First-principles data

scalar-relativistic MP2 gives an isolated pair of neutral Sr and Cs atoms (lowest electronic state found, relative to the separate atoms) (remark: not checked against measurements; less sure, as one determinant describes the pair poorly) an interatomic potential energy U(r) at r = 0.6 Å of 1738.1 eV.
PBEsol ΔSCF on r2SCAN+rVV10 geometries gives an O atom (in OH; bonded to H, and to Si of the surface; one of 2 alike) of reacted H2O2 (split into 2 × OH (on Si)) on (2×1)-reconstructed Si0.5Ge0.5(100) with each dimer atom capped by a single H (adsorbed at an areal density of 0.82/nm²) (remark: one random arrangement of the alloy; other products may be lower) an O 1s core ionization energy (relative to the vacuum level of the surface with no adsorbate, calibrated using one experimental peak) of 536.62 eV.
r2SCAN predicts that Pt2Al (Pmma) (r2SCAN structure, axes b < c < a) has a resistivity–mean free path product for transport along a, constant-λ approximation of 48.7 ×10⁻¹⁶ Ω m², a ρ₀λ product along b (constant mean free path approximation) of 40.7 ×10⁻¹⁶ Ω m², a ρ₀λ product along c (constant mean free path approximation) of 69.4 ×10⁻¹⁶ Ω m² and a ρ·λ (constant-MFP model, with ρ taken as 3/Tr σ) of 50.4 ×10⁻¹⁶ Ω m².
RPBE//rev-vdW-DF2 predicts that dissociation of adsorbed SiCl2F into SiCl2* and F* on Si-terminated t-MoSi2(112) (tetragonal) (remark: the saddle has no imaginary mode on a rigid slab) has an activation energy from the adsorbed reactant of 0.74 eV.
ωB97M-V//PBE0-D3(BJ) gives the gas-phase reaction Mo(NEtMe)6 + H2O → Mo(NEtMe)5(OH) + HNEtMe (remark: not checked against measurements) a molar enthalpy of reaction, Δ_rH_m, at 298 K of -39.7 kJ mol⁻¹, a G(products) − G(reactants) at 298 K and 1 bar of -58 kJ mol⁻¹, a G(products) − G(reactants) at 500 K and 1 bar of -70 kJ mol⁻¹ and a G(products) − G(reactants) at 700 K and 1 bar of -80 kJ mol⁻¹.
HISS predicts that substitutional F on the O site in amorphous In-Zn-O (In:Zn = 1:5) (O site, first-shell Zn at 1.94, 1.94, 1.96 and 1.96 Å in the undefected cell) (remark: a learned potential made the glass; not checked against measurements; one site in one model; includes a lasting rearrangement of the glass) has an E_CBM - E(1+/1−) of -0.38 eV.
LDA gives wurtzite GaN with Ca on 25% of the cation sites and Hf on 25% of the cation sites (stress-free, one quasi-random Ga24Ca12Hf12N48 cell, lowest unconstrained path found for polarization reversal in 48 formula units) (remark: not checked against measurements) a barrier height for polarization switching of 40.3 meV per formula unit.
LAK on r2SCAN geometries predicts that an O atom (bonded to 2 Ga and 1 Zn; 3.27 Å from the defect) at interstitial H (charge -1; as a hydroxyl; nearest metals Ga at 2.4 Å, In at 2.4 Å, Ga at 2.6 Å, Ga at 2.7 Å and Ga at 3.3 Å) in a-In–Ga–Zn–O with cation ratio In:Ga:Zn = 1:4:1 (remark: such values missed their lab check; a learned potential made the glass; metals trap two of the electrons, and in HSE06 such forms are almost never as stable as charge +1; includes a lasting rearrangement of the glass) has a ¹⁷O QCC (C_Q) of 5.91 MHz.
PBEsol + non-self-consistent spin-orbit coupling on rescaled r2SCAN geometries gives a free-standing 0.41 nm thick (100) film of Ag (Fm-3m) (2 atomic layers, 300 K, current along [011]) (remark: not checked against measurements) a ballistic Landauer conductance per unit width at μ − EF = -0.2 eV of 5.19 G₀/nm, a ballistic Landauer conductance per unit width at μ − EF = -0.1 eV of 5.31 G₀/nm, a ballistic Landauer conductance per unit width at μ − EF = +0.1 eV of 5.52 G₀/nm and a ballistic Landauer conductance per unit width at μ − EF = +0.2 eV of 5.63 G₀/nm.
optB88-vdW//rev-vdW-DF2 predicts that adsorbed Mo(NH)(PF3)3 on β-phase Mo2N(001) with a mixed Mo–N termination (remark: the same calculation in rev-vdW-DF2 missed its lab check; some starts fell apart, so it may be short-lived) has a formation energy relative to Mo(s), HF(g), PH3(g), NH3(g) and H2(g) of -8.67 eV.
HSE06 gives N-site As (AsN) in β-Si3N4 (3-coordinate N site, mean N–Si bond length 1.74 Å, spin-only moments 0 μB (charge -2) and 1 μB (charge -3)) (remark: it has rearranged away from the named sites; one charge is never the lowest (negative U); such barriers missed their lab check, and real ones can be far lower) a ΔEb for electron capture, q = -2 (classical, from potential energy curves along the configuration coordinate) of 0.11 eV and a Marcus barrier for electron capture in charge state -2 of 0.07 eV.
ωB97M-V//ωB97X-D3(BJ) predicts that Rh⁻ formation from gaseous Rh(SiH3) by electron attachment with loss of neutral SiH3 (remark: not checked against measurements; an atom's spin-orbit lowering may be too small) has a thermodynamic energy threshold E_thr at 0 K of 1.91 eV.